Calculated properties

| crystal | system | functional | remark | energy relative to AbA Bc stacking [meV per unit cell] | distance from the top atomic plane of the lower layer to the bottom atomic plane of the upper layer [Å] | electrostatic potential step Δφ across the slab (vacuum above minus below) [mV] |
|---|---|---|---|---|---|---|
| parallel bilayer of boron phosphide on WS2 in AbA Ab stacking | stacking listed bottom to top, anions in uppercase, layers strained to a common in-plane lattice constant | DFT (LDA) | not checked against measurements | 41.53 | 3.538 | 64.0 |
| parallel bilayer of boron phosphide on MoS2 with its upper layer shifted 1/6 of the cell's long diagonal from AbA Ab stacking | sites lettered from the bottom, anions in capitals, strained to a common lattice, AbA Bc is at 1/3 | r²SCAN+rVV10 | not checked against measurements | 27.75 | 3.560 | 150.4 |